Computed values

With r2SCAN, we obtain for Sn2BiSbSe2S3 (#8) an energy relative to the composition-weighted average of Sn2BiSbSe5 and Sn2BiSbS5 in their Cm forms of 1.886 meV per atom.
With r2SCAN, we obtain for Sn2BiSbSe4S (Cm) (remark: doubtful: the cell and its end members may not have kept one structure) an energy relative to the composition-weighted average of Sn2BiSbSe5 and Sn2BiSbS5 in their Cm forms of 10.40 meV per atom.
Calculations on Sn2BiSbSeS4 (#8) with HSE06 (remark: doubtful: it includes the strain energy of another functional's geometry) yield an energy relative to the composition-weighted average of Sn2BiSbSe5 and Sn2BiSbS5 in their Cm forms of -6.093 meV per atom.